Boltzmann equation in r2SCAN+U, with Mo's mass set to 24.3 gives Cu4Mg3MoO8 in R-3m (temperature: 300, grain: 50, mass of: Mo, mass: 24.3) a relative contribution of four-phonon processes to the scattering of heat-carrying modes at room temperature, from the r²SCAN+U Boltzmann transport equation with the atomic mass of one element modified of 18.2 %, a mean free path Λ_50 at which the normalised cumulative κ_lat reaches 0.5 (r²SCAN+U BTE, one element's mass modified, T = 300 K) of 7.7 nm, an a-axis phonon thermal conductivity κ_ph at room temperature (Boltzmann transport, r2SCAN with Hubbard U, one element's mass artificially changed) of 3.95 W m-1 K-1, a b-axis lattice thermal conductivity κ_l at room temperature from Boltzmann transport theory in r2SCAN+U, with one element assigned a different mass of 3.95 W m-1 K-1, a lattice thermal conductivity along the c axis at room temperature (BTE, r2SCAN+U, one element's mass altered) of 6.32 W m-1 K-1 and a r2SCAN+U mean phonon thermal conductivity κ_ph from the Boltzmann transport equation for 50 nm grains at room temperature with the mass of one atomic species altered of 4.09 W m-1 K-1.